As$_4$Pb$_3$ in P$\bar{4}$3m, No. 215 / r2SCAN / electronic DOS in a window of about ±0.2 eV centered on the Fermi energy 0.108 states/eV per atom